* MoReTe4 (space group P-6m2): vdW-DF-cx net spin moment 0.1 Bohr magnetons per atom
* orthorhombic Li12As2BiP (space group Imm2), under uniaxial strain of -2.4% in the [010] direction: DFT (r2SCAN) strain energy per atom 3.410 meV atom⁻¹, stress along the uniaxial loading direction (positive for tension) -2.387 GPa
* rhombohedral titanium telluride Ti3Te4 (space group R-3), (0001) in-plane biaxial strain of -2%: DFT (r2SCAN) cell parameter a 10.55 Å, cell parameter along the c axis 12.31 Å, density 5.484 g/cm3, mean nearest-neighbour (NN) spacing 2.709 Å, shortest Te nearest-neighbour distance 2.706 Å, longest Te bond length in the first coordination shell 2.888 Å
* cubic CrRu3 intermetallic (space group Pm-3m): BEEF-vdW formation energy 0.1 eV per atom